| Compound | Space group | System | Functional | Remark | Result |
|---|---|---|---|---|---|
| orthorhombic AgPbI$_3$ | Cmc2$_1$, no. 36 | isolated sheet, 1 layer thick | HSE12s | - | electron affinity 3.7 eV |
| RhPd4Ni4 | I4/mmm | - | HSE | - | calculated band gap E$_g$ 0.0 eV |
| Y4AuGaO | P21/m | neutral Y vacancy (next to 1 Au and 1 O), 28-atom cell, from the pure elements | r²SCAN | - | formation enthalpy 3.0 eV |
| orthorhombic NiPdZn$_{10}$ | Imm2, no. 44 | - | mBEEF | doubtful: it includes the strain energy of another functional's geometry | mixing enthalpy with respect to P$\bar{6}$2m PdZn$_5$ and P$\bar{6}$2m NiZn$_5$ -1.320 meV/atom |
| orthorhombic Ta$_4$Nb$_4$Pb | Imm2, no. 44 | - | GGA-PBEsol | doubtful: the cells may differ in a second way, such as a distortion that only some of them made, so their differences needn't come from the stated change | density of electronic states g(E) within roughly 0.4 eV on either side of the Fermi level 0.947 states/eV per atom; mixing enthalpy with respect to I4/mmm Nb$_8$Pb and I4/mmm Ta$_8$Pb -4.265 meV/atom |
| CdZn3Se2Te2 | R3m | - | HSE | - | calculated band gap E$_g$ 1.5 eV |
| Y2ScZn | P4mm | (110) surface, 4.8 Å film | GGA-PBEsol | - | work function 3.2 eV |
| La4Y2PSb5 | P-1 | - | PET-OMat-S (machine-learned potential) | - | shear modulus (VRH average) 29.29 GPa; E$_{Hill}$ 74.62 GPa; max. Γ phonon freq. (computed cell) 207.3 1/cm; mixing enthalpy with respect to C2/m La$_6$PSb$_5$ and C2/m Y$_6$PSb$_5$ 8.285 meV/atom; Poisson's ratio (Hill) 0.274; isotropic aggregate V$_P$ 3.979 km/s |